DFT results

GaAs (#186), IDB* configuration of the (11-20) inversion domain boundary | LDA on r2SCAN geometries (remark: not checked against measurements) | fault energy per unit area: 255 mJ/m²
intermediate in the aqueous oxidation of the Si-Si bond of Si(GeH3)2(OH)-SiH3 (a cluster model of SiGe) by peracetic acid, 3 further explicit waters, etchant at 1 mol/L, multistep oxidation; at this point: adduct | B3LYP-D4/C-PCM | Si-Si bond distance (bond to the leaving group): 2.356 angstrom
near-interface regular oxygen atom, a-SiO2 on a-InGaZnO4, model no. 2, 0.5 Å into the amorphous InGaZnO4 from interface 2, total charge +1, reaction: O-H → H on another O, sought towards the channel's middle | HISS (remark: one path at one site in one model; not checked against measurements) | E_a (forward): 0.00 eV | reverse reaction barrier: 0.20 eV | energy of reaction (final minus initial state): -0.20 eV
BuNH2 adsorbed on amorphous SiO2 with 4.1 Si-CH3 per nm², molecular adsorption, coverage 0.69 nm⁻² | r2SCAN+rVV10 (remark: one small patch, and a learned potential made the glass) | net charge of the adsorbed species by Bader partitioning: 0.01 e | VL shift upon adsorption: 0.14 eV
polar Pca2₁ Hf0.5Zr0.5O2 containing Ba on 3.12% of cation sites together with compensating O-site vacancies on 1.56% of O sites, (001) film, in-plane biaxial strain 0%, a single quasi-random Zr16Hf15BaO63 configuration | r2SCAN+rVV10 | V/N_cation: 33.83 Å³ | mean polar displacement of the anions from their fluorite sites: 0.290 angstrom | average in-plane stress (positive = tensile, negative = compressive): 0.1 GPa
Ru at the Σ9 (221)[1-10] symmetric tilt grain boundary in fcc Cu, substituting for Cu, 2.61 solute atoms per nm² | r2SCAN + Landauer transport (remark: this method missed its lab check on pure metals' clean boundaries; the solute hardly binds there; the solute's site lies off the boundary plane; may not be converged) | additional specific resistance due to the solute: 0.358 fΩ m² | RA product: 0.608 fΩ m² | mean electron reflection probability: 40.9 % | specific Landauer conductance (per unit area): 0.6733 ×10¹⁵ S/m²
HF on a Si(100)-(2×1) slab whose dimers each hold one OH and one H, with all OH on the same side of the row, molecular adsorption, coverage 0.85 nm⁻² | RPBE-D3//r2SCAN+rVV10 (remark: not checked against measurements) | adsorbate binding energy E_b (more negative = stronger binding): -0.61 eV
Hf0.5Zr0.5O2 in the tetragonal P42/nmc structure with Ga replacing 6.25% of the cations, charge-balanced by vacancies on 1.56% of the O sites, lattice-matched to the polar phase's (111) plane under +3% biaxial strain, own minimum-energy orientation, cation disorder from a single Hf15Zr15Ga2O63 SQS | r2SCAN+rVV10 (remark: the tetragonal cell is distorted, and is tetragonal only on average) | average Bader charge per Ga atom: 1.99 e | average Bader charge per Hf atom: 2.72 e | average Bader charge per Zr atom: 2.70 e | average Bader charge per O atom: -1.35 e
amorphous InGaZnO4 of low density (5.53 g/cm³), In atom (neighbours O at 2.05, 2.06, 2.19, 2.26, 2.30 and 2.52 Å; nearest metal In at 3.10 Å; 4.59 Å from the defect) at an O vacancy (charge +1; the missing O was bonded to 2 In and 1 Ga; nearest metals In at 1.9 Å, In at 2.2 Å, Ga at 2.9 Å, Ga at 3.2 Å and Zn at 3.2 Å) | r²SCAN (remark: not checked against measurements; a learned potential made the glass; this method's Ga and In couplings were 30 to 70% too small in two measured radicals; the isotropic part lacks core polarization; this form is never the stable one in HSE06) | isotropic ¹¹⁵In HFCC: 33.1 MHz | ¹¹⁵In hyperfine coupling tensor principal component (smallest in magnitude): 32.6 MHz | intermediate-magnitude principal value of the ¹¹⁵In hyperfine tensor: 33.0 MHz | ¹¹⁵In HFCC (largest-magnitude principal component): 33.7 MHz
NH3-aided aqueous reaction of water with the InAs model cluster In(OH)2(H2O)-AsH2 that breaks the In–As bond, 3 additional explicit waters, etchant concentration 1 mol/L, via initial coordination of the entering group to the metal | ωB97M-V/SMD//B3LYP-D4 (remark: this method missed its lab check; the change with temperature is unreliable; the metal has fewer neighbors than in many solids, so may react far more easily than its film; the metal may hold too few waters; ωB97M-V's barriers on metals are below measured ones) | Gibbs free energy barrier at 80 °C (largest rise from the reactants or any preceding minimum): 110.8 kJ mol⁻¹ | log10(k_Eyring/s⁻¹) per bond at 80 °C with 1 mol/L etchant: -3.5
AlH–N(CH3)2 bond cleavage in adsorbed AlH(N(CH3)2), leaving AlH* and N(CH3)2*, on the Al/Rh-terminated (110) surface of RhAl | r2SCAN+rVV10//rev-vdW-DF2 (remark: the same calculation in rev-vdW-DF2 missed its lab check) | transition-state energy relative to the adsorbed reactant: 1.03 eV
AlH2F* dissociation to AlHF* + H* on the (110) face of the γ phase of TiAl, Al-terminated | harmonic transition-state theory on optB88-vdW//rev-vdW-DF2 (remark: the same calculation in rev-vdW-DF2 missed its lab check on barriers; a bond is so stretched that an adsorbate may be little more than its pieces) | log10(k_f/s⁻¹) at 200 °C: 11.9 | log10(k_f/s⁻¹) at 300 °C: 12.2 | log10(k_f/s⁻¹) at 400 °C: 12.4
the aqueous cleavage of the Si-O bond of Si(OH)3-OAs(OH)2 (a cluster model of arsenic-doped oxide) by F⁻, 3 further explicit waters, etchant at 1 mol/L, associative path | ωB97M-V/SMD//B3LYP-D4 (remark: this method missed its lab check) | Gibbs free energy barrier at 25 °C (largest rise from the reactants or any preceding minimum): 42.4 kJ mol⁻¹ | log10(k_Eyring/s⁻¹) per bond at 25 °C with 1 mol/L etchant: 5.4 | log k_2 (Eyring, per bond, k_2 in M⁻¹ s⁻¹, 25 °C, infinite dilution): 5.4
antiparallel-stacked PtS2 bilayer in the AbC AcB configuration, P = 8 GPa along the layer normal, ABC notation starting at the bottom, uppercase for anion sites | rev-vdW-DF2 with spin-orbit coupling (remark: not checked against measurements) | interlayer electrostatic potential difference (top minus bottom, averaged over each layer's atoms): 167.8 mV
monoclinic ZrO2, substitutional osmium on the zirconium site (Os_Zr), spin magnetic moments of 1 and 0 μB in charge states -1 and -2, respectively | r²SCAN (remark: such values missed their lab check) | energy released on relaxing charge state -1 from the equilibrium geometry of charge state -2 to its own: 1.00 eV | Huang–Rhys factor for lattice relaxation after the charge-state change -2 → -1, evaluated in charge state -1: 32 | effective phonon energy ħΩ in charge state -1, along the -1/-2 configuration coordinate: 25 meV | energy released on relaxing charge state -2 from the equilibrium geometry of charge state -1 to its own: 0.87 eV | Huang–Rhys factor for lattice relaxation after the charge-state change -1 → -2, evaluated in charge state -2: 32 | effective phonon energy ħΩ in charge state -2, along the -1/-2 configuration coordinate: 21 meV
amorphous Si3N4 with 4.3 × 10¹⁴ F/cm² and 4.3 × 10¹⁴ NH/cm², reaction F* + HfCl4 → Cl* + HfFCl3, surface cell area 1.16 nm², p = 10 Pa | transition-state theory on r2SCAN+rVV10 (remark: this method missed its lab check on sticking probabilities; its edge-sharing tetrahedra may be unusually reactive; one patch of a glass that a learned potential made; the slab has a lower form) | log10(A / s⁻¹) for the reaction from the adsorbed state at 250 °C: 12.0 | log10 of the rate constant from the adsorbed state in s⁻¹ at 250 °C: 1.3
dissociation of adsorbed C2H6 into 2 adsorbed CH3 on the Al-terminated RuAl(100) surface | rev-vdW-DF2 | C–C distance at the transition state (breaking bond): 2.35 angstrom | magnitude of the imaginary frequency at the transition state in the rigid-slab approximation: 618 cm-1 | net Bader charge of the adsorbate at the transition state: -0.50 e | ZPE correction to the forward barrier: -0.17 eV
adsorbed Mo(CO)6 on clean anatase-TiO2(101), molecular adsorption, coverage 0.86 nm⁻² | r2SCAN+rVV10 (remark: not checked against measurements) | adsorbate binding energy E_b (more negative = stronger binding): -0.88 eV
interstitial H atom close to the interface between SiO2 and 4H-SiC(1-100), 2.0 Å into the 4H-SiC from interface 1, bonded to 1 C + 1 Si at charge +1, bonded to 1 C at charge -1 | HSE06 (remark: one site in one model; this method missed its lab check) | 29Si isotropic hyperfine interaction at the main spin-bearing atom, charge state 0: -499.4 MHz
HfSi2 (#63), hafnium-site vacancy (V_Hf) | r2SCAN + defect scattering theory (remark: not checked against measurements) | isotropic average of the dilute-limit defect resistivity per at.%: 39.8 μΩ cm per at.% | residual resistivity increase per at.% of defects along [100], dilute limit: 28.1 μΩ cm per at.% | dilute-limit defect resistivity per at.% for current along b: 68.6 μΩ cm per at.% | Δρ_0,c per at.% in the dilute limit: 22.8 μΩ cm per at.%
NH3 adsorbed on Ru(0001)-(2×2)-O with 0.25 ML O in hcp hollows, molecular adsorption, coverage 0.99 nm⁻² | r2SCAN+rVV10 | substrate deformation energy E_def,sub: 0.04 eV | E(adsorbate in adsorbed geometry) − E(relaxed free adsorbate): 0.01 eV | interaction energy of the strained adsorbate and surface in the distortion/interaction analysis: -1.70 eV | nonlocal dispersion contribution to the adsorption energy: -0.21 eV | adsorption ΔZPE: 0.13 eV | highest harmonic wavenumber of the adsorbate: 3522 cm-1
a Si dangling bond (backed by two O and one Si) near the interface of SiO2 on Si(110), 1.4 Å into the amorphous SiO2 from interface 1, total charge 0, reaction: Si• + HCl → Si-Cl + H | RPBE (remark: one path at one site in one model; not checked against measurements) | E_a (forward): 0.49 eV | reverse reaction barrier: 0.35 eV | energy of reaction (final minus initial state): 0.14 eV
ZrAl3 (#139), randomly distributed Al_Zr substitutional defects, D0_23 structure, 2.9 defects per 100 lattice sites, i.e. 12% of the Zr sublattice | GGA-PBEsol | d_min(Zr–Zr): 3.92 angstrom | shortest Zr–Al distance: 2.79 angstrom | d_min(Al–Al): 2.72 angstrom
chlorine-terminated germanium (111) with one Ge-Cl bond per top-layer atom, etch step (*Ge)3GeCl + NH3(g) → (*Ge)3Ge(NH2) + HCl(g) (NH3 replacing Cl), 1.25 nm² supercell | transition-state theory on rev-vdW-DF2//r2SCAN+rVV10 (remark: r2SCAN+rVV10 missed its lab check on barriers; other bonds change too) | decadic logarithm of the barrier-crossing frequency per vacant site in s⁻¹ from the gas at 1 Torr and 25 °C: -6.4 | decadic logarithm of the barrier-crossing frequency per vacant site in s⁻¹ from the gas at 1 Torr and 250 °C: -3.0 | decadic logarithm of the barrier-crossing frequency per vacant site in s⁻¹ from the gas at 1 Torr and 600 °C: -1.0 | log10 k (k in s⁻¹, reaction from the adsorbed state, 25 °C): 0.5